Within DFT (r2SCAN), RbAlC₄ (P6₂22) is found to have a total magnetic moment per atom of 0.00 Bohr magnetons per atom.
Within hybrid DFT (HSE06), Ra₂BaPoO₆ (C2/m) is found to have a total magnetic moment per atom of 0.00 Bohr magnetons per atom.
YCo2Ga (Pmma) was studied in DFT (r2SCAN), where its total magnetic moment per atom equals 0.00 Bohr magnetons per atom.
Within r2SCAN+D4, C₃H₂N₂Cl₄ (Cm) is found to have a total magnetic moment per atom of 0.00 Bohr magnetons per atom.
Within DFT (r2SCAN), Ti2VMnOs4 (I4/mmm) is found to have a total magnetic moment per atom of 0.46 Bohr magnetons per atom.
Within DFT (r2SCAN), Ca₂AuIn (Cmcm) is found to have a total magnetic moment per atom of 0.00 Bohr magnetons per atom.
AlReO₄ (P2/c) was studied in DFT (r2SCAN), where its total magnetic moment per atom equals 0.00 Bohr magnetons per atom.
FeRuSbO₆ (P4₂nm) was studied in r2SCAN+U, where its total magnetic moment per atom equals 0.00 Bohr magnetons per atom.